Simulation summary

Formula  System  Method  Remark  Result
gaseous Nb(OH)3  name: trihydroxoniobium  r2SCAN-D4//ωB97X-D3(BJ)  not checked against measurements; a ground state's spin is unsure  vertical ionisation energy (VIE) 6.04 eV; adiabatic IE 6.00 eV; adiabatic electron affinity (EA_a) 0.57 eV
gaseous SnMe(NMe2)3  name: tris(dimethylamido)(methyl)tin  PBE0-D3(BJ)//ωB97X-D3(BJ)  not checked against measurements  vertical ionisation energy (VIE) 7.08 eV; adiabatic IE 6.82 eV; adiabatic electron affinity (EA_a) 0.10 eV; first VDE of the corresponding monoanion 1.47 eV
gaseous TeH(NHMe)  name: hydrido(methylamido)tellurium  B2GP-PLYP-D3(BJ)//ωB97X-D3(BJ)  not checked against measurements  vertical ionisation energy (VIE) 8.44 eV; adiabatic IE 7.71 eV; AEA (anion consists of loosely bound fragments) 0.45 eV; anion VDE (anion is a weakly bound complex of fragments) 2.30 eV
gaseous AlCl3(C2H4)  name: trichloro(ethylene)aluminium  B2GP-PLYP-D3(BJ)//ωB97X-D3(BJ)  not checked against measurements  vertical ionisation energy (VIE) 11.10 eV; E(neutral) − E(anion) with both at the neutral equilibrium geometry 0.00 eV; adiabatic electron affinity (EA_a) 1.83 eV; first VDE of the corresponding monoanion 3.10 eV
gaseous Ga(dmae)  name: (2-dimethylaminoethoxo)gallium  ωB97M-V//ωB97X-D3(BJ)  not checked against measurements  vertical ionisation energy (VIE) 7.97 eV; adiabatic IE 7.59 eV
gaseous RuBr2  name: ruthenium dibromide  r2SCAN-D4//ωB97X-D3(BJ)  not checked against measurements  vertical ionisation energy (VIE) 9.27 eV; E(neutral) − E(anion) with both at the neutral equilibrium geometry 2.53 eV; adiabatic electron affinity (EA_a) 2.58 eV; first VDE of the corresponding monoanion 2.64 eV
gaseous SnCl3(NMe2)  name: trichloro(dimethylamido)tin  ωB97M-V//ωB97X-D3(BJ)  not checked against measurements  vertical ionisation energy (VIE) 9.00 eV; adiabatic IE 8.28 eV; E(neutral) − E(anion) with both at the neutral equilibrium geometry 0.52 eV; adiabatic electron affinity (EA_a) 1.99 eV; first VDE of the corresponding monoanion 3.25 eV
gaseous Ta(SiMe3)Cl4  name: tetrachloro(trimethylsilyl)tantalum  PBE0-D3(BJ)//ωB97X-D3(BJ)  not checked against measurements  vertical ionisation energy (VIE) 8.76 eV; ionization energy (adiabatic, cation rearranged) 7.17 eV; E(neutral) − E(anion) with both at the neutral equilibrium geometry 1.76 eV; adiabatic electron affinity (EA_a) 2.15 eV; first VDE of the corresponding monoanion 2.54 eV